Simulation summary

insertion channel of the gas-phase SiF2 + TiI4 reaction leading to Ti(SiF2I)I3
functional: ωB97X-D3(BJ)
Hirshfeld (stockholder) charge of titanium in the product: 0.18 e
Hirshfeld (stockholder) charge of silicon in the product: 0.28 e